{"formula": "Mg2Au2Bi", "sg": "P4/mbm", "xc": "DFT (r2SCAN)", "nearest neighbours (Mg–Au) [Å]": 2.84, "nearest neighbours (Au–Bi) [Å]": 3.08}
{"formula": "trigonal C6H18Cl2MnN18O4", "sg": "P3", "xc": "r²SCAN+rVV10", "nearest neighbours (N–H) [Å]": 1.02, "nearest neighbours (C–H) [Å]": 1.08, "nearest neighbours (C–N) [Å]": 1.30, "nearest neighbours (O–Cl) [Å]": 1.45, "nearest neighbours (Mn–N) [Å]": 2.14, "nearest neighbours (H–Cl) [Å]": 2.27}
{"formula": "NaAu2F7", "sg": "C2/c", "xc": "DFT (r2SCAN)", "nearest neighbours (Au–F) [Å]": 1.90, "nearest neighbours (Na–F) [Å]": 2.27}
{"formula": "tetragonal HfV4Ru5", "sg": "P4/mmm", "xc": "DFT (r2SCAN)", "nearest neighbours (V–Ru) [Å]": 2.50, "nearest neighbours (Hf–Ru) [Å]": 2.92}
{"formula": "orthorhombic zirconium monogermanide (ZrGe)", "sg": "Cmcm", "xc": "DFT (r2SCAN)", "nearest neighbours (Ge–Ge) [Å]": 2.63, "nearest neighbours (Zr–Ge) [Å]": 2.74}
{"formula": "cubic Hf3PSe3", "sg": "I4132", "xc": "DFT (r2SCAN)", "nearest neighbours (Hf–P) [Å]": 2.53, "nearest neighbours (Hf–Se) [Å]": 2.70}
{"formula": "monoclinic Se2S", "sg": "P21", "xc": "r²SCAN+rVV10", "nearest neighbours (Se–S) [Å]": 2.22}
{"formula": "rhombohedral Tl3Pu3SnS8", "sg": "R-3m", "xc": "r²SCAN+rVV10", "nearest neighbours (Sn–S) [Å]": 2.64, "nearest neighbours (Pu–S) [Å]": 2.77, "nearest neighbours (Tl–S) [Å]": 3.22}
{"formula": "tetragonal CaMnRuGe2", "sg": "I-4m2", "xc": "DFT (r2SCAN)", "nearest neighbours (Mn–Ge) [Å]": 2.47, "nearest neighbours (Ru–Ge) [Å]": 2.47, "nearest neighbours (Ca–Ge) [Å]": 3.15}
{"formula": "cubic Cs2MgSnBr6", "sg": "Fm-3m", "xc": "r²SCAN+rVV10", "nearest neighbours (Mg–Br) [Å]": 2.66, "nearest neighbours (Sn–Br) [Å]": 2.91, "nearest neighbours (Cs–Br) [Å]": 3.94}
{"formula": "tetragonal Ca2Au4Zn3Ge", "sg": "P-4m2", "xc": "DFT (r2SCAN)", "nearest neighbours (Au–Zn) [Å]": 2.49, "nearest neighbours (Au–Ge) [Å]": 2.60, "nearest neighbours (Ca–Au) [Å]": 3.33}
{"formula": "rhombohedral Na2InAcI6", "sg": "R3", "xc": "r²SCAN+rVV10", "nearest neighbours (Na–I) [Å]": 3.15, "nearest neighbours (Ac–I) [Å]": 3.27, "nearest neighbours (In–I) [Å]": 3.39}
{"formula": "MgTeO3·6H2O", "sg": "R3", "xc": "r²SCAN+rVV10", "nearest neighbours (H–O) [Å]": 0.98, "nearest neighbours (Te–O) [Å]": 1.87, "nearest neighbours (Mg–O) [Å]": 2.06}
{"formula": "Cs3Rb3Zn2O5", "sg": "Cm", "xc": "DFT (r2SCAN)", "nearest neighbours (Zn–O) [Å]": 1.87, "nearest neighbours (Cs–O) [Å]": 2.80, "nearest neighbours (Rb–O) [Å]": 2.84}
{"formula": "LaNi4As2", "sg": "R-3m", "xc": "DFT (r2SCAN)", "nearest neighbours (Ni–As) [Å]": 2.33, "nearest neighbours (La–As) [Å]": 3.08}
{"formula": "orthorhombic RbCdPuTe3", "sg": "Cmcm", "xc": "r²SCAN+rVV10", "nearest neighbours (Cd–Te) [Å]": 2.79, "nearest neighbours (Pu–Te) [Å]": 3.16, "nearest neighbours (Rb–Te) [Å]": 3.65}